DFT results

Within transition-state theory on r2SCAN+rVV10 (no better than guessing on published processes), the initial uptake of MoO2Cl2 after the inhibitor (dimethylamino)trimethylsilane (100 Pa; a layer with a one-molecule gap in each cell wherever it stays) on Mo(110) (clean) vs. a-InGaZnO4 (6.9 OH nm⁻²) (at 10 Pa precursor) (remark: this method missed its lab check on sticking probabilities; first steps on ideal surfaces, not a film's selectivity; one patch of a glass that a learned potential made; the slab has a lower form; this approach missed its lab check on selectivity; uptake on InGaZnO4 is rough; uptake on Mo(110) may be too high) is found to have a decadic logarithm of the uptake rate ratio r(Mo(110))/r(InGaZnO4) at 250 °C of 0.2.